DFT results

We ran r²SCAN with semicore states on a Ga atom (bonded to 5 O at 1.84 to 2.11 Å) in Ga-Zn-O in the amorphous phase (Ga:Zn at. ratio 5:1) (defect-free, melt-quenched sample 1) (remark: such values missed their lab check; a learned potential made the glass) and found that its quadrupole coupling C_Q of ⁷¹Ga is 14.3 MHz.

We ran r²SCAN+rVV10//rev-vdW-DF2 on MoO2I* → MoOI* + O* on the Si-terminated (10-11) surface of hexagonal MoSi2 (remark: the same calculation in rev-vdW-DF2 missed its lab check; no saddle, as the path falls straight to the products) and found that its energy of the proposed path's top above the adsorbed reactant is 0.95 eV.

We ran r²SCAN+rVV10 on SiHCl3 adsorbed on hydroxylated α-Al2O3(0001), with 15.3 bridging OH per nm² (coverage 0.73 per nm², intact) and found that its deformation energy of the surface is 0.02 eV, its deformation energy of the adsorbate is 0.02 eV, its interaction energy of the deformed adsorbate and surface is -0.52 eV, its nonlocal dispersion term of the adsorption energy is -0.27 eV, its zero-point energy change on adsorption is 0.01 eV and its highest harmonic wavenumber of the adsorbate is 2328 cm-1.

We ran DD-r²SCAN on a V_{In} center in bixbyite indium(III) oxide (6-fold O-coordinated In site, mean distance 2.19 Å, total magnetic moment 2 μB for q = +1 and 1 μB for q = 0) (remark: the same atoms are lower as another defect; the host also self-traps holes; such values missed their lab check) and found that its vertical emission energy if radiative (hole capture at charge 0) is 0.35 eV and its vertical photoionization energy (hole release from charge +1) is 2.59 eV.

We ran r2SCAN meta-GGA on an unsupported 0.94-nm-thick nanosheet with (111) faces, made of cubic scandium trialuminide (space group Pm-3m, cubic) (d = 4 ML, current parallel to [1-21], T = 300 K) (remark: not checked against measurements) and found that its ballistic conductance per width (Fermi level shifted by -0.2 eV) is 4.61 G₀/nm, its ballistic conductance per width (Fermi level shifted by -0.1 eV) is 5.54 G₀/nm, its ballistic conductance per width (Fermi level shifted by +0.1 eV) is 5.53 G₀/nm and its ballistic conductance per width (Fermi level shifted by +0.2 eV) is 4.74 G₀/nm.

When a parallel-stacked MoSe2-on-WSe2 heterobilayer in the AbA BcB configuration (sites lettered from the bottom, anions in capitals, strained to a common lattice, doped by two symmetric gates, carriers at 300 K, atoms held fixed, steps are vacuum above minus below, each extrapolated to the plane midway between the outermost atoms) is calculated with DFT-LDA (remark: the same calculation in r2SCAN+rVV10 missed its lab check), the electrostatic potential step with 3×10¹³ holes per cm² is -119.8 mV, the electrostatic potential step with 1×10¹³ holes per cm² is -115.7 mV, the electrostatic potential step with 0.3×10¹³ holes per cm² is -114.1 mV, the electrostatic potential step with no carriers is -113.4 mV, the electrostatic potential step with 0.3×10¹³ electrons per cm² is -118.0 mV and the electrostatic potential step with 1×10¹³ electrons per cm² is -127.8 mV.

When 4H-SiC (P63mc) with Al on 2.08% of the Si sites (1.0×10²¹ cm⁻³) (periodic array of neutral dopants, site beside 4 C (hexagonal), at the undoped r2SCAN lattice, site symmetry 3m, no spin-orbit coupling) is calculated with LAK on r²SCAN geometries (remark: not checked against measurements; another form is close in energy, and other methods may prefer it), the Fermi level below the valence band edge (undoped host with as many holes in jellium) is 0.165 eV.

We ran r2SCAN meta-GGA on a C_{O} center in quartz (silica) (space group P3_221, trigonal) (total spin moment of 1 μB in the +1 charge state and 2 μB in the 0 charge state, with a metastable structure in the 0 charge state) (remark: one charge is never the lowest (negative U); from an extrapolated curve; such values missed their lab check) and found that its relaxation energy (charge 0, from the geometry of charge +1) is 2.64 eV.

When a freestanding anatase (I41/amd) TiO2 (101) slab with 4 cation layers (cell: 2×1, cell area: 39 Å², H2O uptake: 1 per face per cell) is calculated with LDA on r²SCAN+rVV10 geometries (remark: not checked against measurements; sensitive to the arrangement of H), the magnitude of the difference between its faces' vacuum levels is 0.00 eV.

When near-interfacial H_i defect in an a-Al2O3/a-In3GaZn2O8 stack (on the a-In3GaZn2O8 side, 0.5 Å from interface 1, bonds: 1 O at charge +1, 1 Ga and 1 Zn at charge -1) is calculated with r2SCAN meta-GGA (remark: one site in one model; the same calculation in HSE06 missed its lab check), the effective correlation energy U (charge 0) is -3.47 eV.

We ran r²SCAN+rVV10 on sulfur adatom on a free-standing trigonal-prismatic (2H) WS2 monolayer (remark: such values missed their lab check) and found that its transition level above valence band (0/-1) is 2.42 eV, its transition level below conduction band (0/-1) is -0.45 eV and its transition level relative to the vacuum level (0/-1) is -3.53 eV.

We ran ωB97M-V//ωB97X-D3(BJ) on gaseous RuOI⁺ (cation of: iodooxoruthenium) (remark: a ground state's spin is unsure; spin-contaminated) and found that its ground-state spin multiplicity is 1.

We ran HSE06 ΔSCF on r²SCAN geometries on a Zn atom (neighbours O at 1.86, 1.90 and 2.00 Å; nearest metal Ga at 3.03 Å; 2.63 Å from the defect) at interstitial H (charge +1; as a hydroxyl; nearest metals Zn at 2.4 Å, Zn at 2.6 Å, In at 2.7 Å, Ga at 3.0 Å and In at 3.0 Å) in non-crystalline InGaZnO4 formed by cooling at 270 kelvin per picosecond (remark: not checked against measurements; a learned potential made the glass; includes a lasting rearrangement of the glass; without the cell's charged background, about 0.2 eV higher per unit of positive charge) and found that its core-level Zn 2p binding-energy shift (relative to its element's mean in the defect-free film) is 0.41 eV.

We ran HSE06 + a hydrogenic model with r²SCAN's band mass on Ta on C's site in 3C-SiC (space group F-43m) (remark: spin-orbit coupling matters here, and is left out; less sure for a partly filled d or f shell) and found that its transition level above valence band (+1/0) is 2.19 eV and its transition level below conduction band (+1/0) is 0.04 eV.

When P segregant at the Σ3 (112)[1-10] STGB in bcc Mo (solute at the most compressed Mo site of the GB, 1 atom per 0.73 nm²) is calculated with r2SCAN meta-GGA (remark: this method missed its lab check), the segregation energy from a substitutional site in bulk Mo (negative if bound) is 0.01 eV.

We ran r²SCAN+rVV10 on a substrate-free HfO2 film 4 cation layers thick, cut parallel to the (110) plane of the non-polar Pbcn crystal (clean slab, indexed to a 4.9 × 5.7 × 5.2 Å bulk cell) (remark: not checked against measurements) and found that its mean bond length of O bound to 2 cations (at the surface) is 1.99 Å, its mean Bader charge of O bound to 2 cations (at the surface) is -1.25 e, its mean bond length of O bound to 3 cations (at the surface) is 2.08 Å and its mean Bader charge of O bound to 3 cations (at the surface) is -1.34 e.

When MgCp2 adsorbed on Si0.5Ge0.5(100)-(2×1), with one H on each dimer atom (0.82 intact molecules per nm²) is calculated with HSE06-D3//r²SCAN+rVV10 (remark: not checked against measurements; one random arrangement of the alloy), the adsorption energy (negative if bound) is -0.64 eV.

We ran r2SCAN meta-GGA on the C_{N}-H_{i} complex in β-silicon nitride (space group P6_3/m, hexagonal) (lowest-energy configuration for each charge state) (remark: the pair may not be bound; not checked against measurements) and found that its lowest principal value of the elastic dipole (positive if it expands the crystal) (charge +2, Fermi level at the valence band top) is -9.4 eV, its middle principal value of the elastic dipole (positive if it expands the crystal) (charge +2, Fermi level at the valence band top) is 14.5 eV and its highest principal value of the elastic dipole (positive if it expands the crystal) (charge +2, Fermi level at the valence band top) is 14.5 eV.

When N2 on clean Ru(0001) (0.99 intact molecules per nm²) is calculated with RPBE, the shortest bond from adsorbate N to surface Ru is 1.99 Å.

When a single Sn-for-Co substitution 3.8 Å under the mixed Co–Si termination of CoSi2(110) is calculated with RPBE on rescaled rev-vdW-DF2 geometries (remark: the same calculation in rev-vdW-DF2 missed its lab check on pure metals), the substitution energy (Sn taken from solid α-Sn, Co returned to ferromagnetic solid Co) is 3.78 eV.

We ran PBE0-D3(BJ) on the gas-phase reaction Ir(EtCp)(chd) → Ir(CH3)(chd) + cyclo[C(CH2)CHCHCHCH] (chd: 1,3-cyclohexadiene) (remark: not checked against measurements) and found that its reaction enthalpy at 298 K is 349.8 kJ/mol and its reaction entropy at 298 K and 1 bar is 203 J/(mol K).

When orthorhombic CoTaSi (space group Pnma, orthorhombic) (relaxed using the r2SCAN functional, b the shortest axis and c the longest) is calculated with LAK + Boltzmann transport with a constant relaxation time (remark: the same calculation in r2SCAN missed its lab check on Hall coefficients for a constant mean free path; the mean Hall coefficient's sign depends on the scattering that is assumed), the ordinary weak-field Hall coefficient at 295 K (negative if electron-like) (field along a) is -36.8 ×10⁻¹⁰ m³/C, the ordinary weak-field Hall coefficient at 295 K (negative if electron-like) (field along b) is 1.40 ×10⁻¹⁰ m³/C, the ordinary weak-field Hall coefficient at 295 K (negative if electron-like) (field along c) is -8.49 ×10⁻¹⁰ m³/C and the ordinary weak-field Hall coefficient at 295 K (negative if electron-like) (averaged over directions) is -14.6 ×10⁻¹⁰ m³/C.

We ran harmonic transition-state theory on RPBE//rev-vdW-DF2 on the surface reaction Mo(NH)Cl4(ads) → MoNCl4(ads) + H(ads) on the Mo/N-terminated (001) plane of β-Mo2N (remark: only an estimate, as no saddle converged; further bonds break past the saddle) and found that its log10 of the forward rate constant in s⁻¹ (200 °C) is -1.2, its log10 of the forward rate constant in s⁻¹ (300 °C) is 1.5, its log10 of the forward rate constant in s⁻¹ (400 °C) is 3.4 and its log10 of the backward rate constant in s⁻¹ (300 °C, per site at unit coverages) is 1.7.

We ran PBEsol ΔSCF on r²SCAN+rVV10 geometries on a C atom (bonded to 2 H, and to 2 Ni and Al of the surface) of intact adsorbed CH2 on pristine NiAl(110) (adsorption density 1.08 nm⁻²) (remark: its lab check passed, but had no case like this) and found that its core-level C 1s binding energy (from the Fermi level, calibrated to one measured line) is 283.25 eV.

When dual cation-doped m-HfO2 (P21/c) with Al on 12.5% and Ti on 6.25% of cation sites and charge-compensating vacancies on 3.12% of O sites (zero pressure, one Hf26Al4Ti2O62 SQS) is calculated with GGA-PBEsol, the mean static permittivity (at fixed strain) is 18.3, the lowest principal static permittivity (at fixed strain) is 15.9, the middle principal static permittivity (at fixed strain) is 18.7 and the highest principal static permittivity (at fixed strain) is 20.3.

When a germanium dangling bond with two Si back-bonds and one Ge back-bond near the SiO2/Si0.5Ge0.5(001) interface, Si0.5Ge0.5 relaxed (within Si0.5Ge0.5, 1.4 Å from interface no. 1) is calculated with r2SCAN meta-GGA (remark: one site in one model; the same calculation in HSE06 failed its lab check on Si and SiC), the transition level above valence band of Si0.5Ge0.5 (0/-1) is 0.37 eV.

We ran RPBE//rev-vdW-DF2 on the reaction cyclo[C(CHC)CHCHCHCH]* + O* → cyclo[C(CHC)CCHCHCH]* + OH* on Ir(111) (remark: not checked against measurements) and found that its reaction energy (each species adsorbed separately) is 0.78 eV.

We ran r2SCAN meta-GGA on a Cu_{Ti} center in tetragonal dititanium nitride (space group P4_2/mnm, tetragonal) and found that its magnetic moment of Cu is 0.0 μB, its relaxation volume is -1.6 Å³ and its shortest Cu-N distance is 2.03 Å.

We ran r²SCAN+rVV10//rev-vdW-DF2 on adsorbed SiH3CH2CHCH2 on the Si-terminated (011) surface of MnP-type RhSi (axis convention b < a < c) (remark: the same calculation in rev-vdW-DF2 missed its lab check on binding energies) and found that its harmonic free energy of adsorption at 10 Pa (200 °C) is 0.23 eV, its harmonic free energy of adsorption at 10 Pa (300 °C) is 0.52 eV and its harmonic free energy of adsorption at 10 Pa (400 °C) is 0.81 eV.

When erbium-doped ZrO2, monoclinic P21/c polymorph, 6.25% cation-site substitution, 1.56% of O sites vacant as compensation (on a (111) polar-phase template at +2% epitaxial strain, in its own energetically favored orientation, one Zr30Er2O63 quasirandom configuration) is calculated with GGA-PBEsol (remark: not checked against measurements), the mean static permittivity (at fixed strain) is 21.5, the static permittivity normal to the film (at fixed strain, with its long axis at about 55° to the film's normal, its twofold axis at about 55° to the film's normal and the normal within its obtuse angle) is 22.0, the mean optical permittivity is 5.37, the lowest principal static permittivity (at fixed strain) is 18.3, the middle principal static permittivity (at fixed strain) is 22.8 and the highest principal static permittivity (at fixed strain) is 23.4.

We ran LAK on r²SCAN geometries on a Zn atom (neighbours O at 1.89, 1.92 and 1.95 Å; nearest metal Zn at 2.77 Å; 1.81 Å from the defect) at an O vacancy (charge +1; the missing O was bonded to 1 In, 1 Ga and 2 Zn; nearest metals Zn at 1.8 Å, Zn at 1.8 Å, In at 2.6 Å, Ga at 2.9 Å and Zn at 3.5 Å) in amorphous 5:1:6 indium-gallium-zinc oxide (remark: not checked against measurements; a learned potential made the glass; it may ionize in a larger cell; the isotropic part lacks core polarization; this form is never the stable one in HSE06) and found that its isotropic ⁶⁷Zn hyperfine coupling is 166 MHz, its principal ⁶⁷Zn hyperfine value (smallest in size) is 156 MHz, its principal ⁶⁷Zn hyperfine value (middle in size) is 158 MHz and its principal ⁶⁷Zn hyperfine value (largest in size) is 186 MHz.

We ran HSE06//r²SCAN+rVV10 on a restructured, hydroxylated h-La2O3(0001) surface bearing OH, after uptake of 1.7 HF molecules per nm² (1.20 nm² surface cell) (remark: a rebuilt layer, which a real surface needn't reach) and found that its shift of the vacuum level from the unmodified surface (against the potential deep in the slab) is 0.30 eV.